Simulation summary

Within r²SCAN, Mo$_{i}$ in hafnia (P4$_2$/nmc, #137) (remark: the spin is unsure; a lower state may be missing) is found to have a unpaired electrons (charge 0) of 0.0.
A Zn atom (bonded to 5 O at 1.90 to 2.47 Å) in a-InGaZnO (In:Ga:Zn = 2:2:1) (defect-free, quenched sample 6) was studied in HSE06 on r2SCAN geometries (remark: such values missed their lab check; a learned potential made the glass; the sign means little, as η is near 1), where its quadrupole coupling C_Q of ⁶⁷Zn equals 31.7 MHz.
Within rev-vdW-DF2, an antiparallel bilayer of ZrSe2 on GaSe sliding from AbbA BaC to AbbA CbA stacking (sites lettered from the bottom, anions in capitals, strained to a common lattice) (remark: not checked against measurements; sensitive to the choice of valence shells) is found to have an interlayer binding energy (in AbbA CbA stacking) of 18.49 meV/Å², a sliding barrier (out of AbbA CbA stacking) of 28.79 meV per unit cell, a sliding barrier per area (out of AbbA CbA stacking) of 2.332 meV/Å², a sliding barrier (out of AbbA BaC stacking) of 5.68 meV per unit cell and a peak interlayer shear stress (out of AbbA CbA stacking) of 455 MPa.
Within r²SCAN, tungsten disilicide (I4/mmm, #139) (C11b structure, in compression along [110], other stresses relaxed) is found to have a strain energy (at 0.8% compressive strain) of 1.3 meV/atom, a strain energy (at 2% compressive strain) of 8.5 meV/atom, a strain energy (at 4% compressive strain) of 35.4 meV/atom, a strain energy (at 6% compressive strain) of 83.1 meV/atom, a strain energy (at 8% compressive strain) of 153.6 meV/atom and a strain energy (at 10% compressive strain) of 248.7 meV/atom.
zinc blende AlN doped with 16.7% Nd on the cation sites (stress-free, one quasi-random Al40Nd8N48 cell) was studied in r2SCAN+rVV10 (remark: not checked against measurements), where its energy relative to the wurtzite phase equals 64.6 meV per formula unit.
Within optB88-vdW//rev-vdW-DF2, the reaction Ta(N(CH3)2)5(g) + 4 [Al(CH3)2Cl]2(g) + 2 H2(g) → Al3Ta(s) + Al(CH3)3(g) + 4 Al(CH3)Cl2(g) + 5 CH3NCH2(g) + 9 CH4(g) (remark: this method missed its lab check, putting depositions too far uphill) is found to have an electronic reaction energy of 6.52 eV, a reaction free energy with each gas at 1 bar (200 °C) of -2.14 eV, a reaction free energy with each gas at 1 bar (300 °C) of -3.85 eV and a reaction free energy with each gas at 1 bar (400 °C) of -5.52 eV.
Within vdW-DF2, Zr(NMe2)4 adsorbed on bare NiSi(010), in the setting Pnma, whose b is the shortest axis (coverage 0.44 per nm², intact) (remark: not checked against measurements; partly dissociated, with a bond stretched by over 18%; the thin slab distorts; the surface is metastable, as it has a lower form) is found to have an adsorption energy (negative if bound) of -1.98 eV.
Within LDA, polar orthorhombic (Pca21) ZrO2 with Sr on 3.12% of the cation sites and compensating vacancies on 1.56% of the O sites (clamped to the polar phase's (001) plane at 0% biaxial strain, in its own lowest orientation, one quasi-random Zr31SrO63 cell) (remark: not checked against measurements) is found to have an energy relative to the polar Pca21 film of 0.0 meV per formula unit.
Within rev-vdW-DF2, SiH2Cl2 adsorbed on Ni-terminated δ-Ni2Si(100) (axes b < a < c) precovered with 2.9 PF3 per nm² (1.05 nm² cell) (remark: the layer rearranges into a higher form than its reference, and a lower one may exist; it may split as it lands) is found to have a shortest bond from adsorbate Si to surface Ni of 2.20 Å, a shortest bond from adsorbate H to surface Ni of 1.55 Å, a shortest bond from adsorbate Cl to surface Ni of 2.39 Å, a longest Cl-Si bond length within the adsorbate of 2.18 Å and a longest Si-H bond length within the adsorbate of 1.74 Å.
Within LAK on r2SCAN geometries, an O atom (bonded to 1 In and 3 Ga; 3.28 Å from the defect) at an O vacancy (charge +2; the missing O was bonded to 3 In and 1 Ga; nearest metals Ga at 2.0 Å, In at 2.3 Å, In at 2.5 Å, In at 2.7 Å and In at 3.3 Å) in amorphous indium-gallium oxide (1:1 In:Ga) (remark: such values missed their lab check; a learned potential made the glass) is found to have a quadrupole coupling C_Q of ¹⁷O of -2.70 MHz.
Interstitial Cu in Dy2O3 (Ia-3) was studied in r2SCAN with HSE06 band edges (remark: a lower state may be missing; the carriers may be the host's own; such peaks were too low in GaN), where its emission peak if radiative (electron capture at charge +2) equals 2.66 eV.
Within r²SCAN, Lu-doped polar orthorhombic Hf$_{0.5}$Zr$_{0.5}$O$_2$ (Pca2₁) with Lu on 18.8% of cation sites and charge-compensating vacancies on 4.69% of O sites (stress-free, one quasi-random Hf13Zr13Lu6O61 cell, single domain, axis 1 the long one and 3 along the polarization as counted from fluorite) (remark: not checked against measurements; the polar phase is strongly distorted) is found to have an elastic constant C44 of 70 GPa, an elastic constant C55 of 61 GPa and an elastic constant C66 of 85 GPa.